| compound | symmetry | system | functional | E_vac − E_CBM [eV] |
|---|---|---|---|---|
| InSbSe3 | Pnma | (102) surface plane, Se-terminated, with InSbSe beneath, from the bulk band edges | HSE | 4.5 |
| Ag2GeMgS4 | Pmn2_1 | (110) surface plane, Mg-terminated, with S beneath, from the bulk band edges | r²SCAN | 4.1 |
| AgCuIn2Te4 | I-4 | (101) surface plane, Cu-terminated, with Te and Ag beneath, from the bulk band edges | r2SCAN+rVV10 | 4.5 |
| barite (barium sulfate) | - | (210) surface plane, O-terminated, with O and BaSO2 beneath, from the bulk band edges | HSE | 0.5 |
| F6Ni2Sr | P-31m | (11-20) surface plane, terminated by 2 F, with F beneath, from the bulk band edges | HSE | 2.2 |
| BaY2O4 (barium yttrium oxide) | Fd-3m | (111) surface plane, terminated by half a layer of Y, with Ba beneath, from the bulk band edges | HSE | -2.1 |
| half-Heusler TaCoSn | F-43m | (311) surface, ending in Co over Ta, from the bulk band edges | HSE | 3.0 |
| VO(PO4) | P4/n | (001) surface, ending in O over 4 O, from the bulk band edges | r2SCAN+rVV10 | 6.1 |